charge-compensated Gd/Ge co-doped polar orthorhombic HfO₂ (Pca2_1) with Gd on 12.5% and Ge on 6.25% of cation sites and vacancies on 3.12% of O sites, no applied stress, one quasirandom Hf₂₆Gd₄Ge₂O₆₂ supercell, lowest-energy route found for polarity inversion of 32 f.u., path unconstrained by r2SCAN+rVV10 (remark: not checked against measurements) → energy barrier to polarisation reversal, ΔE_b 115.6 meV per formula unit
Pca2₁ HfO₂ with 12.5% Sc on cation sites, compensated by vacancies on 3.12% of O sites, no applied stress, one quasirandom Hf₂₈Sc₄O₆₂ supercell, single-domain homogeneous reversal, Pbcm-mediated, O crossing from one side of the cation planes to the other by DFT (LDA) (remark: not checked against measurements) → energy barrier to polarisation reversal, ΔE_b 161.2 meV per formula unit, reaction energy of polarization switching, E_final − E_initial, without dopant rearrangement 6.6 meV per formula unit, half of the polarisation reversal 2P_s along the c-axis 69.7 μC/cm²
wurtzite AlN with 12.5% Mg and 12.5% Ti on the cation sublattice, no applied stress, one quasirandom Al₃₆Mg₆Ti₆N₄₈ supercell, lowest-energy route found for polarity inversion of 48 f.u., path unconstrained by DFT-PBEsol (remark: not checked against measurements) → energy barrier to polarisation reversal, ΔE_b 67.4 meV per formula unit
wurtzite GaN with Zn on 16.7% of the cation sites and Hf on 16.7% of the cation sites, stress-free, one quasi-random Ga32Zn8Hf8N48 cell, lowest unconstrained path found for polarization reversal in 48 formula units by DFT-PBEsol (remark: not checked against measurements) → energy barrier to polarisation reversal, ΔE_b 81.4 meV per formula unit
Pca2₁ HfO₂ with 3.12% Ca on cation sites, compensated by vacancies on 1.56% of O sites, -3% biaxially strained (111) film, disorder represented by a single Hf₃₁CaO₆₃ SQS, concerted polarization flip via Pbcm as the oxygens pass between cations from one side of their plane to the other by HSE06 on r2SCAN+rVV10 geometries (remark: not checked against measurements) → energy barrier to polarisation reversal, ΔE_b 160.5 meV per formula unit
wurtzite GaN with Ca on 4.17% of the cation sites and Ta on 2.08% of the cation sites, stress-free, one quasi-random Ga45Ca2TaN48 cell, uniform polarization reversal through the layered hexagonal structure by HSE06 on r2SCAN+rVV10 geometries (remark: not checked against measurements) → energy barrier to polarisation reversal, ΔE_b 428.6 meV per formula unit
polar orthorhombic HfO₂ (space group Pca2_1) with 6.25% of the cations replaced by Al and 6.25% by Ta, at zero stress, one Hf₂₈Al₂Ta₂O₆₄ SQS realization, spatially uniform switching, roles of polar and spacer layers exchanged by r2SCAN+rVV10 (remark: not checked against measurements) → energy barrier to polarisation reversal, ΔE_b 49.8 meV per formula unit, reaction energy of polarization switching, E_final − E_initial, without dopant rearrangement 9.6 meV per formula unit, half of the polarisation reversal 2P_s along the c-axis 49.1 μC/cm²
Pca2₁ ZrO₂ with 6.25% Ce on the cation sites, 0% biaxially strained (111) film, disorder represented by a single Zr₃₀Ce₂O₆₄ SQS, concerted polarization flip via Pbcm as the oxygens pass between cations from one side of their plane to the other by DFT-r2SCAN (remark: not checked against measurements) → energy barrier to polarisation reversal, ΔE_b 144.8 meV per formula unit, reaction energy of polarization switching, E_final − E_initial, without dopant rearrangement -0.1 meV per formula unit, half of the polarisation reversal 2P_s along the c-axis 69.7 μC/cm²
wurtzite AlN with 8.33% Ca and 8.33% Si on the cation sublattice, (0001) film, biaxial strain ε = -2%, one Al₄₀Ca₄Si₄N₄₈ quasirandom cell, lowest-lying unconstrained +P to −P path found, 48 f.u. by HSE06 on r2SCAN+rVV10 geometries (remark: not checked against measurements) → energy barrier to polarisation reversal, ΔE_b 88.2 meV per formula unit
Pca2₁ ZrO₂ with 18.8% Bi on cation sites, compensated by vacancies on 4.69% of O sites, no applied stress, one quasirandom Zr₂₆Bi₆O₆₁ supercell, single-domain homogeneous reversal, Pbcm-mediated, O crossing from one side of the cation planes to the other by r2SCAN+rVV10 (remark: not checked against measurements; a more distorted form of the stress-free polar phase is lower) → energy barrier to polarisation reversal, ΔE_b 148.0 meV per formula unit, reaction energy of polarization switching, E_final − E_initial, without dopant rearrangement 48.6 meV per formula unit, half of the polarisation reversal 2P_s along the c-axis 66.8 μC/cm²
wz-AlN with La on 8.33% of all cation sites, added plane by plane to adjacent (0001) layers, stress-free Al₄₄La₄N₄₈ supercell, coherent polarization reversal via the layered hexagonal structure by DFT-PBEsol (remark: not checked against measurements) → energy barrier to polarisation reversal, ΔE_b 257.7 meV per formula unit, reaction energy of polarization switching, E_final − E_initial, without dopant rearrangement 0.0 meV per formula unit, half of the polarisation reversal 2P_s along the c-axis 126.3 μC/cm²
polar orthorhombic (Pca21) ZrO2 with Sr on 3.12% of the cation sites and compensating vacancies on 1.56% of the O sites, (001) film at -3% biaxial strain, one quasi-random Zr31SrO63 cell, uniform polarization reversal through the tetragonal structure by DFT-PBEsol (remark: not checked against measurements) → energy barrier to polarisation reversal, ΔE_b 37.6 meV per formula unit, reaction energy of polarization switching, E_final − E_initial, without dopant rearrangement 30.7 meV per formula unit, half of the polarisation reversal 2P_s along the c-axis 55.5 μC/cm²